{"compound": "orthorhombic HfO2", "space_group": "Pca2_1, no. 29", "system": "defect pair of an O interstitial and Si at the Hf position, charge -1, spin 1/2, about C1 symmetry, nucleus: O with 1 Si at 1.76 Å, 1 O at 1.98 Å and 2 Hf at 2.13 to 2.26 Å, part of the defect and with the most spin", "method": "r2SCAN on HSE06 geometries", "remark": "this charge is never the stable one; the electron may be partly the host's own", "net spin on the atom (in its Voronoi cell) [electrons]": 0.468}